First-principles data

PBE+D3 run on BiBr3 [P-31m], 2D sheet, 1 layer finished: electron effective mass = 0.52 m_e
HSE06@PBE run on zinc-blende Si0.5Ge0.5, (110) surface, 21.5 Å film, hydrogen-capped finished: theoretical smallest direct gap = 1.439 eV
MACE-MPA-0+D3(BJ) (machine-learned potential) run on ordered In0.5Ga0.5P [P3m1], (11-20) surface, 8.0 Å film finished: surface energy = 0.75 J/m2
rSCAN run on ordered LiI0.5Cl0.5 [P4/mmm] (remark: doubtful: it includes the strain energy of another functional's geometry) finished: energy of mixing from LiCl and LiI in the Fm-3m structure = 83.87 meV/atom
PBE+D3(BJ) run on ZrPtP2F2 [Pm], 2D sheet, 2 layers finished: mean distance to the nearest neighbour = 2.155 Å, height between the outermost atoms = 10.99 Å
DFT (LDA) run on HfWN [P31m], B_N (site 2 of 2), 1 in 9 finished: lattice constant a = 5.273 Å, lattice constant c = 4.925 Å, mean distance from the doped site to its 6 nearest neighbours = 2.180 Å, change in volume per atom = 1.143 %
RPBE run on AlInN2 [P4/mmm], (110) surface, 8.8 Å film (remark: doubtful: it includes the strain energy of another functional's geometry) finished: surface energy = 0.29 J/m2
HSE06@PBE run on NaCl, Br_Cl, 1 in 16 finished: theoretical widest gap near the Fermi level = 6.304 eV, theoretical gap between filled and empty levels = 6.304 eV [measured: undoped NaCl (rocksalt, Fm-3m): band gap = 8.4 eV (80 K, direct, Γ15(3/2)-Γ1 interband threshold, optical absorption)]